Computed values

Calculations on CuPdCo8Ni (Cm, no. 8) with r2SCAN yield a formation energy from the elements of 0.03 eV/atom. With r2SCAN+D3(BJ)-ATM, we obtain for the (001) surface plane of NbSn2 (I4/mmm, no. 139) (18.5 Å thick film) a work function of 3.98 eV. With r2SCAN+rVV10, we obtain for the (0001) surface plane of Ir3Rh (P63/mmc, no. 194) (4.4 Å thick film) a work function of 5.44 eV. Calculations on a substitutional tellurium impurity at the arsenic site in In6P3As2Sb (P1, no. 1) (site fraction 1/6) with BEEF-vdW (remark: doubtful: it includes the strain energy of another functional's geometry) yield a substitutional energy of 0.21 eV.